Calculated properties

compound, space group, case, lab value, method, calculated band gap [eV]
BeZn4S4Te, R3m, -, -, HSE06 hybrid DFT, 1.2
Ba3SrO3 (barium strontium oxide), R3m, -, -, HSE06 hybrid DFT, 0.6
CuC2NH2Br, P-1, "+2.4% biaxial strain parallel to (010), zero out-of-plane strain", -, rev-vdW-DF2, 0.8
SrCdO2 (strontium cadmium oxide), P3121, -, -, WC, 1.5
CaZnP (calcium zinc phosphide), C2/m, +1% [010] uniaxial strain, -, r2SCAN meta-GGA, 0.9
MgSnO3 (magnesium metastannate), Pnma, in the CdSnO3 lattice, "MgSnO3 (phase not stated): optical gap = 3.38 eV (film, direct allowed, spray-deposited from 1:1 Mg:Sn solution, annealed at 500 C, Tauc plot)", LDA+U, 1.5
Bi2O2Te, I4/mmm, "+1.6% biaxial strain in the (001) plane, other dimensions held", -, TM, 0.0
WMoS3Se, P3m1, under 4 GPa, -, PBEsol+DMFT, 0.6
Ag4Au4Ge, I4/mmm, -, -, HISS, 0.0
BaMgCu2Si2 (barium magnesium copper silicide), P-3m1, -, -, HISS, 0.0
Ti3NbCN3, P4/mmm, on the lattice of Ti3HfCN3, -, r²SCAN+SOC, 0.0
HfZr4Se10, P-3m1, -, -, HSE06 hybrid DFT, 1.0